| Formula | System | Theory | Remark | Bader charge on Hf [e] | net Bader charge of all ligands [e] | Hf atom outward displacement [Å] | Shortest Hf–surface bond length [Å] | Nb(Hf–surface), remaining |
|---|---|---|---|---|---|---|---|---|
| bare amorphous HfO2 | top Hf atom (originally bonded to 5 O) carrying 2 Me2amd (the surface has 2 H on its O atoms; Me2amd = N,N'-dimethylacetamidinate), 1.19 nm² cell | r2SCAN+rVV10 | a state may be metastable; one patch of a glass that a learned potential made | 2.63 | -1.31 | 0.30 | 1.99 | 4 |
| (100) surface of HfF4 | top Hf atom (originally bonded to 6 F) carrying 1 CO, simulation cell with a 1.52 nm² cross-section parallel to the surface | r2SCAN+rVV10 | - | 2.90 | 0.07 | 0.01 | 2.04 | 5 |